DFT results

1. MoI4/Mo3Si(110) (Si termination, N(CH3)2 precoverage 3.7 nm⁻²), 1.35 nm² cell: rev-vdW-DF2 (remark: this method missed its lab check on clean surfaces; the layer rearranges into a higher form than its reference, and a lower one may exist; the search may have missed a lower arrangement of the layer) adsorption energy E_ads (negative = bound) -1.76 eV
2. elemental silicon, point defect Te_Si, neutral, 1e20 defects/cm³: HSE06 (partly with r2SCAN force constants) + T-matrix and Boltzmann transport (remark: the same calculation in r2SCAN missed its lab check; rough, as its electronic state depends on the k-points; the force constants are rough) avg. phonon-defect scattering rate (ΔIFC only, f = 1 THz) 0.34 ns⁻¹, avg. phonon-defect scattering rate (ΔIFC only, f = 1.5 THz) 2.0 ns⁻¹, avg. phonon-defect scattering rate (ΔIFC only, f = 2 THz) 8.5 ns⁻¹, avg. phonon-defect scattering rate (ΔIFC only, f = 3 THz) 200 ns⁻¹, avg. phonon-defect scattering rate (ΔIFC only, f = 4 THz) 130 ns⁻¹, avg. phonon-defect scattering rate (ΔIFC only, f = 6 THz) 96 ns⁻¹